Simulation summary

Compound, Space group, Case, Theory, Remark, Result
CaNi₅Al₇, "Imm2, No. 44", "neutral vacant nickel site (VNi) (next to 6 Al and 4 Ni), supercell of 26 atoms", r2SCAN, -, electronic density of states near the Fermi level (within about 0.4 eV) 0.452 states/eV per atom
Y₃Zn₂Ga, "P4/mmm, No. 123", "(110) facet, 5.0 Å slab", HSE06, -, calculated energy band gap 0.0 eV
ordered In₀.₁₂₅Al₀.₈₇₅N, "Pm, No. 6", "phosphorus-on-nitrogen substitution (PN) (site 2 of 8), 1 out of 16", PBEsol, -, energy of substitution 3.1 eV
MgGeN₂, "I-42d, No. 122", "(110) facet, 10.0 Å slab", LDA, -, surface energy 2.1 J m⁻²
Mo₂CoNi, "I4/mmm, No. 139", -, PBEsol, -, formation enthalpy 0.0 eV atom⁻¹
Ga₂AlAsSe₃, "Cm, No. 8", -, PBEsol, -, me* 0.10 m_e
SrMg₂P₂O₈, "P-3, No. 147", "(10-11) facet, 11.8 Å slab", HSE06, -, surface energy 0.5 J m⁻²
Ba₃CaRu₂O₉, "P-3m1, No. 164", -, LAK, -, electronic density of states near the Fermi level (within about 0.4 eV) 0.621 states/eV per atom
LaFe₂Si, "R3m, No. 160", "neutral vacant silicon site (VSi), 32-site supercell, all Δμ = 0 relative to the elemental phases", PBEsol, -, formation energy 3.1 eV
Nb6Mo6Pb2SiGe, R3, -, vdW-DF3-opt1, doubtful: it includes the strain energy of another functional's geometry, formation enthalpy -0.1 eV atom⁻¹
MgCd4Hg3S8, P3m1, "neutral Cd vacancy (site 4 of 4), 48-atom cell", r2SCAN, "doubtful: the moment doesn't fit the electron count, so bands are partly filled on this k-mesh", net spin magnetic moment per cell 1.475 μ_B; maximum local spin moment 0.303 μ_B
LuFe2, P63/mmc, "neutral H interstitial, 36-atom cell, Fe-rich", PET-OMat-S (machine-learned potential), -, formation energy -0.1 eV
ZnBF₅, "C2/c, No. 15", "silver-on-zinc substitution (AgZn), 1 out of 4", r2SCAN, -, net spin magnetic moment per cell 1 μ_B; maximum local spin moment 0.599 μ_B
Sc₆NiGa₅, "Cmmm, No. 65", "(010) facet, 13.9 Å slab", r2SCAN, doubtful: the result may have an error that comes from the set-up or the analysis, E_vac − EF 3.8 eV
Nb₃Mo₂CrC₅N, "Cm, No. 8", -, PET-OMat-S (machine-learned potential), not the ground state, Hill-averaged shear modulus GH 146.0 GPa; modulus of elasticity (Hill average) 369.8 GPa; highest phonon frequency at q = 0 for the cell used in the calculation 673.8 cm-1; enthalpy of mixing ΔH_mix from the C2/m end members Nb₃Mo₂CrN₆ and Nb₃Mo₂CrC₆ -3.483 meV atom⁻¹; ν (Hill average) 0.266; longitudinal wave velocity of the polycrystalline aggregate 7.755 km s⁻¹
Y₃CTe, "Cmcm, No. 63", -, PET-MAD-S 1.6 (machine-learned potential), -, lowest ω_opt(Γ) (< 0 if imaginary) 81.29 cm-1
BaRu2Ge2, Fddd, "neutral Ge vacancy, 30-atom cell, from the pure elements", PET-MAD-S 1.6 (machine-learned potential), -, formation energy 4.2 eV
Zr3S3Se2Te, Cm, "sheet, 1 layer", MACE-MPA-0 (machine-learned potential), doubtful: it includes the strain energy of another functional's geometry, formation enthalpy -1.4 eV atom⁻¹
Sc₂Rh₅AlB₂, "P4/mbm, No. 127", "neutral vacant scandium site (VSc), supercell of 40 atoms", HSE06, -, calculated gap between the highest occupied and lowest unoccupied levels 0.000 eV
Pb3SSe2, P-3m1, "(11-20) surface, 8.5 Å film", MACE-MPA-0 (machine-learned potential), -, surface energy 0.2 J m⁻²
Bi₂Ge₃O₉, "P6₃/m, No. 176", "bromine-on-oxygen substitution (BrO) (next to 1 Ge), 1 out of 18", r2SCAN, -, net spin magnetic moment per cell 1 μ_B; maximum local spin moment 0.149 μ_B
InSn5, -, "(010) film, about 14 Å thick ({110} on the underlying tetragonal axes), with Ge for the outermost Sn", PBEsol, -, electronic density of states near the Fermi level (within about 0.2 eV) 0.473 states/eV per atom
In8Sn, I4/mmm, "(001) surface, 10.0 Å film", PBEsol, doubtful, electronic density of states near the Fermi level (within about 0.2 eV) 0.412 states/eV per atom
Sc4AgZnGa2, R-3m, "Ti substituting for Sc (8-fold site), 1 in 16", PBEsol, doubtful, net spin magnetic moment per cell 1.605 μ_B
La2ScPd4Si3, P-4m2, "neutral La vacancy, 30-atom cell, from the pure elements", PBEsol, -, formation energy 3.9 eV
BaLaNO, "Pca2₁, No. 29", "(100) facet, 11.1 Å slab", PBEsol, -, IP 2.0 eV
In4GaAs3Sb2, R3m, -, MACE-MPA-0 (machine-learned potential), -, elastic tensor component C44 16.93 GPa; ν (Hill average) 0.317; Vickers hardness predicted by an empirical model 2.903 GPa; longitudinal wave velocity of the polycrystalline aggregate 3.678 km s⁻¹; aggregate shear-wave velocity VS 1.904 km s⁻¹; Debye temperature from elastic constants 201.5 K
ordered Ni₂Ge₀.₅Si₀.₅, "P4mm, No. 99", "neutral vacant silicon site (VSi), supercell of 24 atoms", r2SCAN, -, electronic density of states near the Fermi level (within about 0.4 eV) 0.545 states/eV per atom
γ-Y2Si2O7, P21/c, "S substituting for O (site 3 of 4), 7.14% S", HSE06, -, a 4.743 Å; b-axis length 10.99 Å; c-axis length 5.753 Å; mean distance between the dopant and the closest atom 2.105 Å; per-atom volume change ΔV/V0 4.614 %
Pb4SSe3, Cmmm, "I substituting for Se (site 1 of 2), 1 in 12", optB88-vdW, doubtful: the result may owe much to the strain of another method's geometry, calculated largest Eg near the Fermi energy 0.334 eV
Sb2Te3, Fdd2, "Sn substituting for Sb, 1 in 12", r2SCAN, "doubtful: the cells may differ in a second way, such as a distortion that only some of them made, so their differences needn't come from the stated change", energy of substitution -0.2 eV
Ti₄InC₂P, "P-6m2, No. 187", -, PET-OMat-S (machine-learned potential), -, elastic tensor component C44 99.68 GPa; ν (Hill average) 0.224; longitudinal wave velocity of the polycrystalline aggregate 7.022 km s⁻¹; aggregate shear-wave velocity VS 4.189 km s⁻¹; Debye temperature from elastic constants 573.9 K